First-principles data

* hexagonal AlMnPt in P6$_3$/mmc, #194: LAK magnetic moment 1.35 μ_B/atom
* tetragonal SFMO in I4/mmm, #139: BEEF-vdW magnetic moment 0.40 μ_B/atom [lab value: saturation moment per atom = 0.3 μB (double perovskite, polycrystal, reduced by Fe/Mo antisite disorder)]
* L12 Rh$_3$V: M06-SX DOS near E$_F$ (about ±0.2 eV) 0.306 states/eV per atom, mean Fermi velocity ⟨v$_F$⟩ 8.920 10⁵ m/s
* tetragonal GeHgK$_2$Se$_4$ in I-42m, #121: DFT (r2SCAN) G$_{Hill}$ 12.48 GPa, VRH Young's modulus 31.93 GPa, elastic modulus C$_{11}$ 39.80 GPa, elastic modulus C$_{12}$ 14.27 GPa, elastic modulus C$_{13}$ 10.09 GPa